Calculated properties

Crystal; Symmetry; Theory; Result; expt.
inverse perovskite Sr3GeO; Pnma, #62; PBE0; "calculated lowest direct bandgap 1.31 eV; bandgap calculated with spin–orbit coupling (SOC) 1.26 eV; calculated density 4.52 g/cm³; energy above the lowest-energy combination of other phases -13 meV atom⁻¹"; -
pyrochlore Cd2Ta2O7; -; DFT-HSE06; "calculated lowest direct bandgap 4.11 eV; bandgap calculated with spin–orbit coupling (SOC) 3.64 eV; calculated density 8.27 g/cm³; energy above the lowest-energy combination of other phases -24 meV atom⁻¹"; band gap = 3.35 eV
hexagonal Mg5(PO4)3F; P63/m, #176; DFT-HSE06; calculated lowest direct bandgap 7.35 eV; -
Sr2CaTeO6; P21/c; DFT-HSE06; calculated lowest direct bandgap 5.48 eV; -
orthorhombic Mg2SnO4; Cmc21, #36; r²SCAN0; "calculated lowest direct bandgap 5.90 eV; calculated density 5.27 g/cm³; energy above the lowest-energy combination of other phases 97 meV atom⁻¹"; Mg2SnO4 (spinel, Fd-3m): density = 4.864 g/cm³ (X-ray density)
rhombohedral Ca4TeS3; R3m, #160; r²SCAN+rVV10; calculated lowest direct bandgap 2.54 eV; -
rhombohedral Rb2TiTeO6; R3, #146; DFT-HSE06; calculated lowest direct bandgap 3.95 eV; -
tetragonal ThNCl; P4/nmm, #129; DFT-HSE06; calculated lowest direct bandgap 3.92 eV; -
orthorhombic Zn2AlO2N; Cmc21, #36; DFT-HSE06; calculated lowest direct bandgap 3.31 eV; -
monoclinic Ag2SnTe2S; Cc, #9; DFT-HSE06; calculated lowest direct bandgap 0.32 eV; -
scheelite-type SrMoO4; I41/a, #88; DFT-HSE06; "calculated lowest direct bandgap 5.41 eV; calculated density 4.64 g/cm³; energy above the lowest-energy combination of other phases -267 meV atom⁻¹"; density = 4.662 g/cm³ (298 K)
ZnZrNb2O8; P2; DFT-HSE06; "calculated lowest direct bandgap 4.92 eV; bandgap calculated with spin–orbit coupling (SOC) 4.86 eV"; -